Calculated properties

crystal	symmetry	functional	result
YAlTe2Cl2	P2/c, no. 13	HSE	calculated smallest direct gap 3.13 eV
ZrF4·3H2O	P-1, no. 2	HSE	calculated smallest direct gap 7.71 eV
Si2C3H6	Fd-3m, no. 227	HSE	calculated smallest direct gap 3.70 eV; density ρ 0.89 g/cm3; energy relative to the most stable decomposition products 74 meV per atom
AlBO3	Cc	r²SCAN	calculated smallest direct gap 5.71 eV
Zn2Pt2HfO8	Pnnm	HSE	calculated smallest direct gap 3.03 eV
BeP2	C2/c	r²SCAN	calculated smallest direct gap 1.16 eV
CaMnGe	P4/nmm, no. 129	HSE	calculated smallest direct gap 0.45 eV; calculated Eg (with SOC) 0.44 eV
ordered In0.4Al0.6As	I-4m2, no. 119	r2SCANh	calculated smallest direct gap 1.80 eV; density ρ 4.58 g/cm3
KSnSb	P3m1	HSE	calculated smallest direct gap 0.77 eV; density ρ 4.18 g/cm3; energy relative to the most stable decomposition products 16 meV per atom
Rb2Te2	P-62m, no. 189	HSE	calculated smallest direct gap 1.75 eV; calculated Eg (with SOC) 0.95 eV
KNa3Ta4Si8O28	P1	HSE	calculated smallest direct gap 6.01 eV; calculated Eg (with SOC) 5.90 eV
Mg4CuAg3Sb4	I-4m2, no. 119	r2SCANh	calculated smallest direct gap 0.78 eV; density ρ 6.22 g/cm3; energy relative to the most stable decomposition products 26 meV per atom